Formula	Symmetry	Case	Theory	net spin moment [Bohr magnetons per atom]
rutile VO2	P42/mnm	+1% uniaxial strain along [001]	PW91	0.33
Mn3NiZn4	Cmmm	-	LDA	1.04